Computed values

compound & symmetry & case & method & remark & result & experiment \\
\hline
t-hafnium(IV) oxide(100) surface & - & t$_{film}$ = 3.5 Å & PBE0@PBE & - & theoretical band gap 6.4 eV & bulk HfO2 (amorphous): band gap = 5.7 eV (electron energy loss spectroscopy) \\
monoclinic Mn$_{2}$IrPt intermetallic & C2/m & (001)-oriented surface, t$_{film}$ = 4.3 Å & PBEsol & not the ground state & net magnetic moment 1.9 μB/atom & - \\
HfNb2C3 & Immm & - & PBEsol & - & volume 11 Å³/atom & - \\
chalcopyrite silver selenogallate & I$\bar{4}$2d & - & HSE06@PBE & - & theoretical smallest direct gap 1.302 eV & band gap = 1.85 eV (chalcopyrite) \\
SiGe3N4O2 & P1 & - & r2SCAN & - & volume 13 Å³/atom & - \\
chalcopyrite silver indium disulfide & I$\bar{4}$2d & neutral indium-on-silver antisite defect, 32 atoms/cell & r2SCAN & - & net spin moment of the cell 0.001 μB; largest spin moment on one atom 0.000 μB & - \\
hexagonal scandium cobalt boride (ScCo$_{3}$B$_{2}$) & P6/mmm & - & PBEsol & - & density of states within about 0.4 eV of the Fermi level 0.586 states/eV per atom & - \\
rhombohedral mercury zinc sulfide (Hg$_{4}$ZnS$_{5}$) & R3m & (11$\bar{2}$0)-oriented surface, t$_{film}$ = 8.3 Å & r2SCAN+D3(BJ) & - & electron affinity 4.8 eV & - \\
TaNbP2 & Cm & - & r2SCAN & - & density of states within about 0.4 eV of the Fermi level 0.186 states/eV per atom & - \\
orthorhombic lithium manganese iron oxide (Li$_{2}$MnFeO$_{4}$) & Pmm2 & magnesium substituting for lithium (site 2 of 2), x_Mg = 25% & PBEsol & - & density of states within about 0.4 eV of the Fermi level 0.410 states/eV per atom; spin polarisation near the Fermi level -50.58 %; net spin moment of the cell 15 μB; largest spin moment on one atom 3.736 μB & - \\
monoclinic InGa$_{2}$AlSbAs$_{3}$ & Cm & - & SevenNet-l3i5 (machine-learned potential) & - & longitudinal speed of sound in a polycrystal 4.170 km/s; transverse speed of sound in a polycrystal 2.234 km/s; elastic Debye temperature 249.1 K & - \\
zincblende cadmium(II) telluride & - & neutral missing cadmium atom, 32 atoms/cell & PBE & doubtful & net spin moment of the cell 0.137 μB; largest spin moment on one atom 0.011 μB & - \\